Calculated properties

loss of one O atom from adsorbed MoO₂ to the Mo(321) surface, leaving MoO* and O* / harmonic transition-state theory on rev-vdW-DF2 (remark: this method missed its lab check on barriers) / log10 k_fwd (s⁻¹) at 200 °C 3.1 / log10 k_fwd (s⁻¹) at 300 °C 4.9 / log10 k_fwd (s⁻¹) at 400 °C 6.2 / log10 kb (s⁻¹ per site, unit coverages) at 300 °C 5.7
reaction Ru(PhEt)(chd)* → Ru(cyclo[CH2CHCHCHCHCH])(PhEt)* + H* on Ru(0001) precovered with 7.5 NH per nm², 1.59 nm² cell, PhEt: ethylbenzene, chd: 1,3-cyclohexadiene / harmonic transition-state theory on r2SCAN+rVV10//rev-vdW-DF2 (remark: the same calculation in rev-vdW-DF2 missed its lab check on clean surfaces' barriers; may be too fast, as any rise to the separated fragments isn't counted) / log10 k_fwd (s⁻¹) at 200 °C 6.7 / log10 k_fwd (s⁻¹) at 300 °C 7.7 / log10 k_fwd (s⁻¹) at 400 °C 8.5